Within MACE-MPA-0 (machine-learned potential), monoclinic Na4PbO3 [Cc] is found to have a lowest optical phonon at the zone centre (negative if imaginary) of 53.78 cm⁻¹.
Within DFT (PBE), KYF4 [R-3m] (+3% shear strain between [0001] and [1-100]) is found to have a lowest optical phonon at the zone centre (negative if imaginary) of 84.60 cm⁻¹.
tetragonal TiNbRu2 [P4/mmm] was studied in DFT (r2SCAN), where its lowest optical phonon at the zone centre (negative if imaginary) equals 142.7 cm⁻¹.
trigonal ordered MoS0.5Se1.5 [P3m1] ((0001) biaxial strain, ε = -1.5%) was studied in PBE+D3(BJ), where its lowest optical phonon at the zone centre (negative if imaginary) equals 32.80 cm⁻¹, its mean electronic relative permittivity equals 14.04 and its long-wavelength refractive index (mean over directions) equals 3.747.
1T-tantalum(IV) selenide was studied in PBE+D3(BJ), where its lowest optical phonon at the zone centre (negative if imaginary) equals 156.9 cm⁻¹.
Within Tersoff (force field), trigonal Ge5Si [P-3m1] ((0001) biaxial strain, ε = -2%) is found to have a lowest optical phonon at the zone centre (negative if imaginary) of 55.68 cm⁻¹.
Within PET-OMat-S (machine-learned potential), TaTi3Si4 [Pmmm] is found to have a lowest optical phonon at the zone centre (negative if imaginary) of -26.67 cm⁻¹.
CuAu-I ordered In0.5Ga0.5As was studied in rSCAN, where its lowest optical phonon at the zone centre (negative if imaginary) equals 48.94 cm⁻¹.
Within DFT (PBE), Ta3NbC4 [Pm-3m] (+0.8% biaxial strain in the (001) plane) is found to have a lowest optical phonon at the zone centre (negative if imaginary) of 140.5 cm⁻¹.
trigonal yttrium monoiodide [P-3m1] was studied in rVV10, where its lowest optical phonon at the zone centre (negative if imaginary) equals 31.40 cm⁻¹.
Within DFT-LDA, cubic Cs2TlBiF6 [Fm-3m] is found to have a lowest optical phonon at the zone centre (negative if imaginary) of -91.35 cm⁻¹.
Within PET-OMat-S (machine-learned potential), rhombohedral SnNbH4 [R-3m] is found to have a lowest optical phonon at the zone centre (negative if imaginary) of -64.75 cm⁻¹.
monoclinic ScYTa2O8 [C2] was studied in MACE-MPA-0 (machine-learned potential), where its lowest optical phonon at the zone centre (negative if imaginary) equals 97.27 cm⁻¹.
Within DFT (PBEsol), cubic BST 50/50 [Fm-3m] (uniaxial [111] strain of -3%) is found to have a lowest optical phonon at the zone centre (negative if imaginary) of -107.3 cm⁻¹.
Within PET-OMat-S (machine-learned potential), Sn5Se4Te [C2/m] is found to have a lowest optical phonon at the zone centre (negative if imaginary) of -36.33 cm⁻¹.
Within DFT (PBEsol), orthorhombic ordered AlP0.75As0.25 [Amm2] (+2.4% axial strain along [010] at fixed cross-section) is found to have a lowest optical phonon at the zone centre (negative if imaginary) of 85.80 cm⁻¹.
monoclinic PtCoGeSi [Pm] was studied in SevenNet-l3i5 (machine-learned potential), where its lowest optical phonon at the zone centre (negative if imaginary) equals 51.48 cm⁻¹.
cubic CuAgO [F-43m] was studied in DFT (PBE), where its lowest optical phonon at the zone centre (negative if imaginary) equals -243.4 cm⁻¹.
Within MACE-MPA-0 (machine-learned potential), monoclinic ordered Ga0.75Al0.25As [Cm] (+1% biaxial strain in (001), no Poisson relaxation) is found to have a lowest optical phonon at the zone centre (negative if imaginary) of 60.81 cm⁻¹.
Within r²SCAN+D3(BJ), orthorhombic LuYIn2O6 [Imm2] is found to have a lowest optical phonon at the zone centre (negative if imaginary) of -127.7 cm⁻¹, a mean electronic relative permittivity of 4.182 and a long-wavelength refractive index (mean over directions) of 2.045.
Within PET-OMat-S (machine-learned potential), trigonal PdNi3Si2 [P-3m1] is found to have a lowest optical phonon at the zone centre (negative if imaginary) of 118.7 cm⁻¹.
monoclinic CsLiH4SO5 [Cm] ((001) biaxial strain, ε = -3%) was studied in DFT (PBE), where its lowest optical phonon at the zone centre (negative if imaginary) equals 44.46 cm⁻¹, its mean electronic relative permittivity equals 2.455 and its long-wavelength refractive index (mean over directions) equals 1.567.
LaH3O3 [P63] (on the lattice of YH3O3) was studied in DFT (PBEsol), where its lowest optical phonon at the zone centre (negative if imaginary) equals 132.1 cm⁻¹, its mean electronic relative permittivity equals 3.846, its long-wavelength refractive index (mean over directions) equals 1.961 and its birefringence (extraordinary less ordinary index) equals 0.042. Measurements on unstrained LaH3O3 (P63/m) find a refractive index of 1.76 (at 589 nm).
Within PET-MAD-S 1.6 (machine-learned potential), hexagonal ordered Ta0.5Nb0.5C [P-6m2] is found to have a lowest optical phonon at the zone centre (negative if imaginary) of 188.4 cm⁻¹.